ordered Pt₂Ge₀.₅Si₀.₅ in P4/mmm by PET-OMat-S (machine-learned potential) -> lowest zone-center optical phonon frequency (negative if imaginary) 71.13 cm-1
GeInSb in Cm, in the InSnSb lattice by HSE -> calculated band gap 0.00 eV
AlAuTi in P6₃/mmc, (101̄0) plane strained biaxially by +1.5% by PET-OMat-S (machine-learned potential) -> mean atomic volume 16.8 Å3/atom
MnCr4Ir4 in Imm2 by mBEEF (remark: not the ground state) -> DOS near E_F (about ±0.2 eV) 0.846 states/eV per atom, degree of spin polarisation around E_F 4.60 %, maximum atom-resolved spin moment 3.503 μB
AgGaNiTi in F4̄3m by LAK -> mean atomic volume 15.1 Å3/atom
BiO₆PbSbSr in F4̄3m by r²SCAN -> electron effective mass 0.35 m₀
N₂NaV in Fd3̄m by GGA-PBEsol -> D_calc 2.483 g/cm³, nearest-neighbor distance averaged over all atoms 2.173 angstrom, unit cell dimension a 8.170 angstrom, avg. NN distance at the Na site (20 neighbors) 3.447 angstrom
diiron silicide (Fe₂Si) in P3̄m1, alternating spin-up and spin-down (112̄0) planes by LDA -> DOS near E_F (about ±0.4 eV) 0.964 states/eV per atom
ordered Mg₀.₅Zn₀.₅Se in Pmc2₁ by LDA -> electron effective mass 0.14 m₀
CsCl-type lead selenide, at 6 GPa by r²SCAN -> DOS near E_F (about ±0.2 eV) 0.336 states/eV per atom, mean magnitude of the group velocity on the Fermi surface 5.757 10⁵ m/s
Hf5PbSe8 in C2/m by rVV10 -> mean atomic volume 24.1 Å3/atom
Hf₃O₁₈Y₄Zr₃ in Cm by r²SCAN -> unit cell dimension a 16.76 angstrom, unit-cell edge length b 5.849 angstrom, unit cell dimension c 9.949 angstrom, D_calc 6.128 g/cm³, nearest-neighbor distance averaged over all atoms 2.089 angstrom, interaxial angle β in the conventional cell 126.2 degrees